2H-AlN, Ca dopant on an Al site next to a Ge dopant on an Al site, charge +1, spin 1/2, about C1 symmetry, nucleus: Al with 4 N at 1.86 to 1.90 Å, 1.9 Å from the atom with the most spin, the higher in isotropic coupling's size of 2 such / PBEsol on HSE06 geometries (remark: the isotropic part lacks core polarization) / ²⁷Al Fermi contact coupling A$_{iso}$ -19.9 MHz / ²⁷Al dipolar hyperfine coupling b (A$_∥$ = a$_{iso}$ + 2b) 0.47 MHz
sapphire (Al$_2$O$_3$), Ru dopant on an Al site, charge +2, spin 3/2, about C3 symmetry, nucleus: Al with 6 O at 1.80 to 2.08 Å, 2.74 Å from the atom with the most spin / PBEsol on HSE06 geometries (remark: the isotropic part lacks core polarization) / ²⁷Al Fermi contact coupling A$_{iso}$ 1.93 MHz / ²⁷Al dipolar hyperfine coupling b (A$_∥$ = a$_{iso}$ + 2b) 0.83 MHz